First-principles data

Crystal & Symmetry & Method & Remark & Formation energy [eV per atom] & experimental value \\
\hline
VB & I41/amd & DFT (r2SCAN) & - & -0.91 & VB (Cmcm): formation enthalpy -138.49 kJ/mol, or -0.71768 eV/atom (298 K) \\
MgPb₂SnTe₄ & C2/m & PET-OMat-S (machine-learned potential) & - & -0.48 & - \\
B₂KNbO₆ & R-3 & SevenNet-l3i5 (machine-learned potential) & - & -2.46 & - \\
NiPd₃Si₈ & Pm-3m & OFR2 & - & -0.21 & - \\
CaGa2Se4 & P-42m & r2SCAN+D3(BJ) & - & -1.04 & - \\
PdS₂V & P-6m2 & DFT (r2SCAN) & - & -0.85 & - \\
Cr₃Ti & Immm & DFT (PBEsol) & - & 0.01 & - \\
AgAu₃Li₄Te₄ & C2/m & WC & doubtful: it includes the strain energy of another functional's geometry & -0.44 & - \\
Co₈NiRh & P4/m & hybrid DFT (HSE06) & - & -0.21 & - \\
WNi2Au & P4/mmm & hybrid DFT (HSE06) & doubtful: it includes the strain energy of another functional's geometry & 0.16 & - \\
Ga₄NP₂Sb & P3m1 & DFT (r2SCAN) & - & -0.17 & - \\
In₃Ti & I4/mmm & optB86b-vdW & - & -0.07 & - \\
Cl₆NaRh & R-3 & SevenNet-0 (machine-learned potential) & doubtful: it relaxed to a cell whose proportions differ from the given one's by over 8% & -0.82 & - \\
chalcopyrite CdGeP₂ & - & SCAN & doubtful: it includes the strain energy of another functional's geometry & -0.14 & formation enthalpy -97.2 kJ/mol \\
InLuSe₂ & R3m & DFT (PBEsol) & - & -1.21 & - \\
Ag₂CuGeS₄ & I-4 & DFT (r2SCAN) & - & -0.32 & - \\
Al₄GeSiY₂Zn₂ & Amm2 & DFT (PBEsol) & - & -0.40 & - \\
Co₅W & P-62m & DFT (PBEsol) & - & -0.01 & - \\
I₄Na₂Sr & C2/m & DFT (LDA) & - & -1.72 & - \\
Lu₂NiSi₂Zn & Pmm2 & hybrid DFT (HSE06) & doubtful: it includes the strain energy of another functional's geometry & -0.70 & - \\
TeTi₂ & I4/mmm & PET-OMat-S (machine-learned potential) & - & -0.39 & - \\
Be₃MgSe₄ & P6₃mc & DFT (PBEsol) & - & -0.85 & - \\
CuGeZn & F-43m & hybrid DFT (HSE06) & - & 0.04 & - \\
In6P4AsSb & P3m1 & LAK & doubtful: it includes the strain energy of another functional's geometry & -0.39 & - \\